Computed values

## Cd₂SrK₂O₄ (C2/m)
MACE-MPA-0 (machine-learned potential) results
mean atomic volume: 19.8 Å³/atom

## GaCu₂NiSc₄(112̄0) surface (R3̄m), t_film = 9.1 Å
DFT-HSE06 results
work function Φ: 3.61 eV

## Ba₃Ge₂Te₆ (I4/mmm), neutral Te vacancy (V_Te) (6-fold site), 33-atom supercell
DFT-PBEsol results
mean outward relaxation of the nearest neighbours around the defect: 0.014 angstrom
maximum atomic displacement in the host lattice: 0.343 angstrom

## Sn₁₂CuAu₆(0001) surface (R3̄), t_film = 7.6 Å
r²SCAN+rVV10 results
average DOS within approximately ±0.2 eV of the Fermi level: 0.407 states/eV per atom